Simulation summary

gas-phase dissociative ionization e⁻ + SiMe3(CH2Ph) → SiMe2(CH2Ph)⁺ (rearranged) + CH3 + 2 e⁻
functional: PBE0-D3(BJ)//ωB97X-D3(BJ)
remark: not checked against measurements
E_th (thermochemical, 0 K): 9.59 eV

fragmentation of adsorbed SiF3N(CH3)2 into N(CH3)2 and SiF3 adspecies on Si-terminated NbSi2(10-12)
functional: rev-vdW-DF2
remark: not checked against measurements
ΔE_rxn (species adsorbed separately): -0.73 eV

WN [Pm-3m], H trapped at a vacancy of W, H next to 3 W, host N displaced off the lattice sites
functional: PBEsol on rescaled r2SCAN geometries
remark: not checked against measurements
binding energy E_b between the vacancy and the H interstitial (zero-point vibrations omitted, positive if binding is favourable): 0.55 eV
zero-point-corrected vacancy binding energy E_bind of interstitial H (ZPE from r2SCAN, positive when binding is favorable): 0.50 eV

gaseous AlMe(hfac)⁻, singlet, anion of: (hexafluoroacetylacetonato)(methyl)aluminium
functional: ωB97X-D3(BJ)
remark: a ground state's spin is unsure
centre-to-ligand Al–C distance: 1.943 Å
centre-to-ligand Al–O distance: 1.697 Å
bond angle ∠(C–Al–O): 123 deg
O–Al–O angle: 114 deg

CH2NH2* fragmentation step giving CH2* + NH2* on an Rh(111) slab
functional: harmonic transition-state theory on RPBE//rev-vdW-DF2
lg(k_fwd/s⁻¹) at 200 °C: -2.0
lg(k_fwd/s⁻¹) at 300 °C: 0.7
lg(k_fwd/s⁻¹) at 400 °C: 2.6
log10 of the reverse rate constant in s⁻¹ at 300 °C, per site at unit coverages: 1.0

Σ3 (112)[1-10] symmetric tilt grain boundary in fluorite NiSi2
functional: RPBE
remark: not checked against measurements
specific grain boundary energy: 0.526 J/m^2

otherwise Cl-covered Si(001)-2×1, reaction NH3(g) → NH2* + H* (dissociative adsorption) at the two atoms of one dimer (bare Si and bare Si), 2.36 nm² cell
functional: HSE06-D3(BJ)//r2SCAN+rVV10
remark: not checked against measurements
pre-reaction adsorption energy (negative = energetically favorable): -2.00 eV
E_rxn of the product vs. separated reactants: -2.55 eV

gas-phase dissociative electron attachment e⁻ + AlEtCl2 → AlEtCl⁻ + Cl
functional: CCSD(T)//ωB97X-D3(BJ)
remark: not checked against measurements
E_th (thermochemical, 0 K): 3.49 eV

Nb single atom on pristine InSe monolayer, free-standing
functional: RPBE on r2SCAN+rVV10 geometries
remark: the same calculation in r2SCAN+rVV10 missed its lab check; a lower state that displaces an atom of the sheet isn't counted
binding energy at the most stable site, relative to the free atom (positive = bound): 3.07 eV

the gas-phase dissociative ionization e⁻ + Hf(OMe)4(CO) → Hf(OMe)4⁺ + CO + 2 e⁻
functional: r2SCAN-D4//ωB97X-D3(BJ)
remark: not checked against measurements
E_th (thermochemical, 0 K): 8.87 eV

second intermediate (INT2) in Si-N bond cleavage by OH⁻(aq) in silicon nitride represented by the cluster Si(NHSiH3)(NH2)2-NHSiH3, 3 further explicit waters, etchant at 1 mol/L, associative path; at this point: adduct
functional: B3LYP-D4/C-PCM
Si(central)–N(leaving) bond length: 2.165 Å
Si–O bond distance (new bond): 1.740 Å
angle subtended at the central atom by the added group and the leaving group: 177 deg

IrF3* dissociation to IrF2* + F* at the (111) surface of iridium
functional: optB88-vdW//rev-vdW-DF2
remark: this method puts whole depositions too far uphill
ΔE_rxn (species adsorbed separately): 0.26 eV

monoclinic HfO2 [P21/c, #14], Hf self-interstitial, net spin 1 μB at charge +3 and 0 μB at charge +2
functional: r2SCAN + one-dimensional multiphonon theory with HSE06 coupling
remark: other routes probably dominate; such values missed their lab check badly, and real capture can be far faster
direct NMP electron capture cross section, 300 K, charge state +3: 3.5e-15 cm²

dissociative ionization of gaseous SO2Br into SO2 + Br⁺ + 2 e⁻ by electron impact
functional: CCSD(T)//ωB97X-D3(BJ)
remark: not checked against measurements
E_th (thermochemical, 0 K): 11.57 eV

HfF4 (100), reaction Hf* + 4 F* + 4 SiCl4(g) → Hf vacancy + HfCl4(g) + 4 SiFCl3(g) at a top Hf atom (originally bonded to 6 F), 1.52 nm² cell
functional: RPBE//r2SCAN+rVV10
remark: r2SCAN+rVV10 missed its lab check on which materials etch
overall reaction energy per removed atom: -0.14 eV

gaseous TaMe2, name: dimethyltantalum
functional: binary-encounter-Bethe (BEB) theory on Hartree-Fock orbitals with an ωB97M-V threshold
remark: not checked against measurements; Hartree-Fock's electronic state may differ from DFT's
electron-impact ionization rate constant (Maxwellian EEDF, T_e = 2 eV): 1.3e-15 m³/s
electron-impact ionization rate constant (Maxwellian EEDF, T_e = 3 eV): 6.3e-15 m³/s
electron-impact ionization rate constant (Maxwellian EEDF, T_e = 5 eV): 2.8e-14 m³/s
electron-impact ionization rate constant (Maxwellian EEDF, T_e = 10 eV): 1.1e-13 m³/s

reaction cyclo[C(CH2CH3)CH2CH2CHCH]* → EtCpH* + H* on Co(0001), EtCpH: 1-ethylcyclopentadiene
functional: harmonic transition-state theory on r2SCAN+rVV10//rev-vdW-DF2
remark: the same calculation in rev-vdW-DF2 missed its lab check on barriers
lg(k_fwd/s⁻¹) at 200 °C: 10.6
lg(k_fwd/s⁻¹) at 300 °C: 11.1
lg(k_fwd/s⁻¹) at 400 °C: 11.4
log10 of the reverse rate constant in s⁻¹ at 300 °C, per site at unit coverages: 6.4

fluorinated wurtzite ZnO(10-10), with 11.9 F per nm², reaction Zn* + 2 F* + 2 H2(g) → Zn vacancy + ZnH2(g) + 2 HF(g) at a top Zn atom (originally bonded to 4 F and 1 O), 1.34 nm² cell
functional: ωB97M-V//r2SCAN+rVV10
remark: r2SCAN+rVV10 missed its lab check on which materials etch; the surface is metastable, as it has a lower form
overall reaction energy per removed atom: 3.53 eV

amorphous InGaO_x (In/Ga = 2/1), In atom (bonded to 6 O at 2.10 to 2.47 Å), defect-free, quenched sample 1
functional: r2SCAN with semicore states
remark: such values missed their lab check, which had only other elements; a learned potential made the glass
¹¹⁵In NMR quadrupolar coupling parameter C_Q: 226 MHz

the reaction MoCl5* + SiCl3* → MoCl4* + SiCl4* on Si-terminated Mo3Si(110)
functional: harmonic transition-state theory on rev-vdW-DF2
remark: this method missed its lab check on barriers; a lower minimum than the products' lies just after the saddle
log10 of the reverse rate constant in s⁻¹ at 300 °C, per site at unit coverages: 13.1

bare NiAl (110) substrate, C atom (bonded to 3 H and C; one of 3 alike) of intact adsorbed tBuNH2, coverage 1.08 per nm²
functional: r2SCAN on r2SCAN+rVV10 geometries
remark: the hole is probably overscreened in this small cell
Bader atomic charge q(C) in the core-hole final state, hole charge counted: -1.12 e
gain in QTAIM electron population of the adsorbate due to the core hole (exaggerates the charge transfer): 0.31

1L-MoS2 after S → O exchange of 2.9 S per nm², removal of one surface atom as SO2(g), 1.40 nm² cell
functional: r2SCAN+rVV10
remark: not checked against measurements; an upper bound
lowest removal energy found among the sites, with any ligands supplied by the surface: 8.83 eV

amorphous In-Ga-Zn oxide (In:Ga:Zn = 4:1:1), In atom (bonded to 6 O at 2.06 to 2.48 Å), defect-free, quenched sample 1
functional: r2SCAN with semicore states
remark: such values missed their lab check, which had only other elements; a learned potential made the glass
¹¹⁵In NMR quadrupolar coupling parameter C_Q: 321 MHz

β-Si3N4(0001) surface with 6.0 NH2/nm² and 6.0 NH/nm², reaction N-H* + Hf(NEtMe)4 → N-Hf(NEtMe)3* + HNEtMe (first ligand exchange), 1.50 nm² cell
functional: transition-state theory on r2SCAN+rVV10
remark: this method missed its lab check on barriers
log10 of the surface reaction rate constant in s⁻¹, starting from the adsorbed state, at 100 °C: 1.5
log10 of the surface reaction rate constant in s⁻¹, starting from the adsorbed state, at 200 °C: 3.7
log10 of the surface reaction rate constant in s⁻¹, starting from the adsorbed state, at 300 °C: 5.2
log10 of the surface reaction rate constant in s⁻¹, starting from the adsorbed state, at 400 °C: 6.2

zinc-blende BAs, P substitutional on As, neutral
functional: r2SCAN meta-GGA
P–B distance to the 4 nearest B neighbors: 1.99 Å
radial force constant k_r between P and each of its 4 nearest B neighbours: 8.0 eV/Å²

amorphous oxide with a metal composition of In:Ga:Zn = 2:2:1, Ga atom (bonded to 4 O at 1.82 to 1.90 Å) (the higher in coupling of 2 such), defect-free, quenched sample 4
functional: HSE06 on r2SCAN geometries
remark: such values missed their lab check; a learned potential made the glass
⁷¹Ga quadrupolar coupling constant C_Q: 17.1 MHz

pair of neutral Cr and Cu atoms in vacuum, lowest electronic state found, relative to the separate atoms
functional: scalar-relativistic PBE0
remark: not checked against measurements
interaction energy ΔE_int at 0.6 Å: 595.4 eV
interaction energy ΔE_int at 0.7 Å: 333.4 eV
interaction energy ΔE_int at 0.8 Å: 198.3 eV
interaction energy ΔE_int at 0.9 Å: 121.6 eV
interaction energy ΔE_int at 1 Å: 75.41 eV
interaction energy ΔE_int at 1.1 Å: 47.28 eV

the gas-phase dissociative electron attachment e⁻ + EtCOOH → CH3CH2CO2 + H⁻, parent molecule: propionic acid
functional: CCSD(T)//ωB97X-D3(BJ)
remark: not checked against measurements
E_th (thermochemical, 0 K): 3.97 eV

clean Ge(001)-2×1, reaction SiH2Cl2(g) → SiHCl2* + H* (dissociative adsorption; SiHCl2 goes to the P atom and H to the Ge atom) at the two atoms of one dimer (bare Ge and bare P), 2.56 nm² cell
functional: RPBE//r2SCAN+rVV10
remark: not checked against measurements
ΔE_ads before reaction (negative if bound): 0.08 eV
reaction energy with the separated reactants as the zero of energy, to the product: -0.65 eV

planar-constrained hexagonal h-GaN with 33.3% of the cations replaced by La, stress-free, one quasi-random Ga32La16N48 cell
functional: DFT (PBEsol)
remark: not checked against measurements
a: 3.587 Å
c-axis lattice parameter: 5.274 Å

delafossite CoPtO2
functional: RPBE + Boltzmann transport with electron-phonon scattering
remark: the same calculation in r2SCAN missed its lab check; may not be converged
a-axis phonon-limited resistivity at 295 K: 3.13 μΩ cm
electrical resistivity due to phonon scattering at 295 K, current along c: 959 μΩ cm
295 K lattice-scattering resistivity ρ_ph (harmonic mean over the three principal axes): 4.69 μΩ cm
λ_mfp at 295 K, from ρλ/ρ_e-ph: 39.3 nm

SiClN(CH3)2(ads) → N(CH3)2(ads) + SiCl(ads) on Si-terminated t-MoSi2(112)
functional: harmonic transition-state theory on r2SCAN+rVV10//rev-vdW-DF2
remark: the same calculation in rev-vdW-DF2 missed its lab check on barriers
lg(k_fwd/s⁻¹) at 200 °C: 11.0
lg(k_fwd/s⁻¹) at 300 °C: 11.3
lg(k_fwd/s⁻¹) at 400 °C: 11.6